First-principles data

At the RPBE ΔSCF on r²SCAN+rVV10 geometries level, a Xe atom (no bond to the surface) of reacted XeF2 (split into Xe (with no bond to the surface) and 2 × F (on Ti)) on TiN(111), with a full layer of NH in the places of the next N (coverage 1.08 per nm²) (remark: its lab check passed, but had no case like this; an idealized termination; other products may be lower; the hole is probably overscreened in this small cell) shows a BE(Xe 3d5/2) relative to the Fermi edge with single-line experimental calibration of 671.73 eV.